DFT results

GGA-PBEsol predicts that hcp Zn ((11-20) plane strained biaxially by +1.5%) has a density of states within about 0.2 eV of the Fermi level of 0.191 states/eV per atom, a mean Fermi velocity of 14.01 10⁵ m/s, an energy relative to the unstrained cell of 3.103 meV/atom and a mean in-plane stress, positive in tension of 2.878 GPa.
r²SCAN predicts that MoCoZn2 in P4/mmm has a density of states within about 0.2 eV of the Fermi level of 0.419 states/eV per atom, a mean Fermi velocity of 5.224 10⁵ m/s, a spin polarisation near the Fermi level of -13.54 % and a largest spin moment on one atom of 1.762 μB.
r²SCAN gives PtCo5Si3 in Amm2 a density of states within about 0.2 eV of the Fermi level of 0.504 states/eV per atom, a spin polarisation near the Fermi level of -65.58 % and a largest spin moment on one atom of 1.405 μB.
GGA-PBE gives SiPt in I-4m2 a density of states within about 0.2 eV of the Fermi level of 0.490 states/eV per atom.
rSCAN gives a sheet of WS2 a density of states within about 0.2 eV of the Fermi level of 0.248 states/eV per atom.
GGA-PBEsol predicts that Re in P63/mmc (+3% uniaxial deformation along [0001], cell otherwise fixed) has a density of states within about 0.2 eV of the Fermi level of 0.700 states/eV per atom, a mean Fermi velocity of 5.622 10⁵ m/s, an energy relative to the unstrained cell of 26.91 meV/atom and a uniaxial stress, positive in tension of 19.46 GPa.
rev-vdW-DF2 gives VReS4 in P-6m2 (at 2 GPa) a density of states within about 0.2 eV of the Fermi level of 0.901 states/eV per atom.
r2SCAN+rVV10 predicts that NbReSe4 in P-6m2 has a density of states within about 0.2 eV of the Fermi level of 0.742 states/eV per atom.
GGA-PBEsol predicts that a sheet of TaWS4 has a density of states within about 0.2 eV of the Fermi level of 0.411 states/eV per atom.
GGA-PBE gives TaNbN2 in Imm2 (+3% uniaxial deformation along [001], cell otherwise fixed) (remark: doubtful) a density of states within about 0.2 eV of the Fermi level of 0.064 states/eV per atom.
DFT-LDA gives Mo3Al5 in P4/mmm (+3% [110]/[001] shear strain) a density of states within about 0.2 eV of the Fermi level of 0.658 states/eV per atom, an energy relative to the unstrained cell of 3.537 meV/atom and a shear stress of 2.595 GPa.
PBE+D3(BJ) gives NbSSe in R3m (with the lattice vectors of ReSSe) a density of states within about 0.2 eV of the Fermi level of 1.046 states/eV per atom and a mean Fermi velocity of 1.962 10⁵ m/s.
GGA-PBEsol gives dhcp Al in P63/mmc a density of states within about 0.2 eV of the Fermi level of 0.407 states/eV per atom.
GGA-PBEsol gives Sn2Si3 in R3m (remark: doubtful) a density of states within about 0.2 eV of the Fermi level of 0.026 states/eV per atom.
GGA-PBE gives TiCo in P-6m2 a density of states within about 0.2 eV of the Fermi level of 1.390 states/eV per atom and a mean Fermi velocity of 2.189 10⁵ m/s.
DFT-LDA gives Ni3Sn2Sb2 in C2/m (+3% uniaxial deformation along [001], cell otherwise fixed) a density of states within about 0.2 eV of the Fermi level of 0.422 states/eV per atom, an energy relative to the unstrained cell of 8.253 meV/atom and a uniaxial stress, positive in tension of 4.851 GPa.